Calculated properties

[MACE-MPA-0 (machine-learned potential)] InTl2Rb3O6 (C2/m): compression modulus = 71 GPa
[PET-MAD-S 1.6 (machine-learned potential)] VScB4 (P6/mmm): compression modulus = 179 GPa
[MACE-MPA-0 (machine-learned potential)] KSbS (P2_1/m): compression modulus = 15 GPa
[SevenNet-0 (machine-learned potential)] Ni2AuPb (P4/mmm): compression modulus = 123 GPa
[PET-OMat-S (machine-learned potential)] MoNb2TaP4 (Pmm2): compression modulus = 192 GPa
[DFT-PBEsol] SrSbO2Cl (Cmcm): compression modulus = 54 GPa
[DFT-PBEsol] InNa3P2O8 (C2/m): compression modulus = 76 GPa
[DFT-PBEsol] Pt4AgTi4Cu (Pmm2): compression modulus = 192 GPa
[hybrid DFT (HSE06)] Mo2B3 (Imm2): compression modulus = 327 GPa
[Stillinger-Weber (force field)] Hg3ZnSe3Te (Pm): compression modulus = 53 GPa
[DFT-PBEsol] TiHf3CN3 (P4/mmm): compression modulus = 272 GPa
[PET-MAD-S 1.6 (machine-learned potential)] ZnTiSc2 (P4/mmm): compression modulus = 72 GPa